First-principles data

Q: What does HSE06+D3 give for monoclinic Se3 Zr1 [P21/m]?
A: The computed bandgap is 1.18 eV.
In the lab, Se3 Zr1 (P21/m) shows an optical gap of 1.25 eV (Se3 Zr1 type).

Q: What does HSE give for Ta3NbV [C2/m]?
A: The density of states within about 0.4 eV of the Fermi energy is 1.067 states/eV per atom.

Task: estimate the r²SCAN result for Ir substituting for Ti in L12 TiAl3 [Pm-3m] (25% Ir).
Answer: ⟨d⟩ from the doped site to its 12 NNs 2.890 angstrom and atomic volume change ΔΩ/Ω0 1.863 %

Task: estimate the WC result for triclinic B1 Ga1 In2 N1 P3 [P1].
Answer: computed bandgap 0.24 eV

Q: What does HSE give for tetragonal Co1 Nb8(100) surface [I4/mmm] (14.4 Å thin film) (remark: doubtful)?
A: The work function is 3.72 eV.

Q: What does HSEsol give for orthorhombic Ge6 Mo1 Zr2(001) surface [C222] (20.6 Å thin film)?
A: The work function is 3.55 eV.

Q: What does HSE give for zinc incorporated on the cadmium sublattice (site 1 of 2) in monoclinic Cd1 Mg1 Te2 [Cm] (substitution level 1/12)?
A: The lattice parameter a is 15.24 angstrom, the b-axis lattice constant is 4.599 angstrom, the lattice parameter c is 7.943 angstrom, the ⟨d⟩ from the doped site to its 4 NNs is 2.691 angstrom and the atomic volume change ΔΩ/Ω0 is -0.801 %.

Q: What does r2SCAN+SOC give for hexagonal Au1 In1 Y1(10-10) surface [P-62m] (19.8 Å thin film)?
A: The density of states within about 0.2 eV of the Fermi energy is 0.529 states/eV per atom.